DFT results

Al2 In1 N3 [Cm] | PBE0@PBE | calculated band gap: 3.46 eV